tetragonal Cu2 Nb1 Si4 V1 in #99 | r2SCAN | formation energy -0.38 eV/atom
Ce2PuO4Te in P4/mmm | r2SCAN+U | formation energy -3.42 eV/atom